First-principles data

Within r²SCAN+rVV10, Ga2TaNb2S6 (space group R32) is found to have a mean Bader charge on gallium atoms of 0.63 e, a mean Bader charge on tantalum atoms of 1.73 e, a mean Bader charge on niobium atoms of 1.56 e and a mean Bader charge on sulfur atoms of -1.02 e.
Within DFT-r2SCAN, Mg3Pt2Zn4 (space group P-3m1) is found to have a mean Bader charge on magnesium atoms of 1.59 e, a mean Bader charge on platinum atoms of -1.99 e and a mean Bader charge on zinc atoms of -0.20 e.
Within DFT-r2SCAN, tetragonal intermetallic FeNi5Zn4 (space group P4/mmm, No. 123) is found to have a mean Bader charge on iron atoms of 0.43 e, a mean Bader charge on nickel atoms of -0.26 e and a mean Bader charge on zinc atoms of 0.22 e.
monoclinic intermetallic ScPdZn11 (space group C2/m, No. 12) was studied in DFT-r2SCAN, where its mean Bader charge on scandium atoms equals 1.55 e, its mean Bader charge on palladium atoms equals -0.87 e and its mean Bader charge on zinc atoms equals -0.06 e.
LaCu2Zn (space group R-3m) was studied in DFT-r2SCAN, where its mean Bader charge on lanthanum atoms equals 1.36 e, its mean Bader charge on copper atoms equals -0.59 e and its mean Bader charge on zinc atoms equals -0.17 e.
Within r²SCAN+rVV10, orthorhombic CsK2BS3 (space group Pmmn, No. 59) is found to have a mean Bader charge on cesium atoms of 0.82 e, a mean Bader charge on potassium atoms of 0.80 e, a mean Bader charge on boron atoms of 1.74 e and a mean Bader charge on sulfur atoms of -1.39 e.
rhombohedral intermetallic Ti2V3Ru (space group R-3m, No. 166) was studied in DFT-r2SCAN, where its mean Bader charge on titanium atoms equals 1.21 e, its mean Bader charge on vanadium atoms equals -0.05 e and its mean Bader charge on ruthenium atoms equals -2.28 e.
Within DFT-r2SCAN, tetragonal intermetallic MgIrSn4 (space group I4/mcm, No. 140) is found to have a mean Bader charge on magnesium atoms of 1.58 e, a mean Bader charge on iridium atoms of -1.53 e and a mean Bader charge on tin atoms of -0.01 e.
hexagonal intermetallic Mg3RhIn3 (space group P63/mmc, No. 194) was studied in DFT-r2SCAN, where its mean Bader charge on magnesium atoms equals 1.49 e, its mean Bader charge on rhodium atoms equals -3.16 e and its mean Bader charge on indium atoms equals -0.43 e.
Within DFT-r2SCAN, ThV2O6(SeO3) (space group Pbcm) is found to have a mean Bader charge on thorium atoms of 2.95 e, a mean Bader charge on vanadium atoms of 2.31 e, a mean Bader charge on selenium atoms of 2.14 e and a mean Bader charge on oxygen atoms of -1.08 e.
Within r²SCAN+U, KCu5V3O13 (space group P-1) is found to have a mean Bader charge on potassium atoms of 0.88 e, a mean Bader charge on copper atoms of 1.28 e, a mean Bader charge on vanadium atoms of 2.27 e and a mean Bader charge on oxygen atoms of -1.08 e.
Within DFT-r2SCAN, orthorhombic intermetallic Y2Zn4Al3 (space group Cmce, No. 64) is found to have a mean Bader charge on yttrium atoms of 1.55 e, a mean Bader charge on zinc atoms of -1.08 e and a mean Bader charge on aluminum atoms of 0.41 e.